## monoclinic HfO₂, (W_{Hf} + V_{O}) complex, charge -1, spin 3/2, on the O site with 3 Hf at a mean 2.08 Å, about C1 symmetry, nucleus: W with 5 O at 2.02 to 2.68 Å, part of the defect and with the most spin
PBEsol on HSE06 geometries results
remark: transition-metal guests' couplings missed their lab check; the orbital term is left out, and may be large; the isotropic part lacks core polarization
axial ¹⁸³W hyperfine coupling b (A∥ = a + 2b): 1.84 MHz